Simulation summary

Cu3RuS8 (R-3) by the RPA on formation and cohesion (on r2SCAN's orbitals) → formation energy by the RPA -0.30 eV per atom, cohesive energy by the RPA 3.49 eV per atom